{"formula": "amorphous InGaZnO4 (cooled at 3 K/ps)", "case": "O atom (bonded to 2 In and 2 Ga; 2.69 Å from the defect) at an O vacancy holding one H (charge -1; as H on metal; the missing O was bonded to 1 In, 1 Ga and 2 Zn; nearest metals Zn at 1.6 Å, Zn at 1.9 Å, Ga at 2.2 Å, In at 2.6 Å and Ga at 3.0 Å)", "xc": "HSE06 on r²SCAN geometries", "remark": "such values missed their lab check; a learned potential made the glass; metals trap two of the electrons, and in HSE06 such forms are almost never as stable as charge +1", "quadrupole coupling C_Q of ¹⁷O [MHz]": -3.99}
{"formula": "amorphous gallium zinc oxide with an atomic Ga:Zn ratio of 1:1", "case": "O atom (bonded to 1 Ga and 3 Zn; 2.56 Å from the defect) at interstitial H (charge -1; as H on metal; nearest metals Zn at 1.7 Å, Zn at 1.9 Å, Zn at 2.3 Å, Zn at 2.8 Å and Zn at 3.0 Å)", "xc": "LAK on r²SCAN geometries", "remark": "such values missed their lab check; a learned potential made the glass; usually not the lowest form at this charge; includes a lasting rearrangement of the glass", "quadrupole coupling C_Q of ¹⁷O [MHz]": 2.15}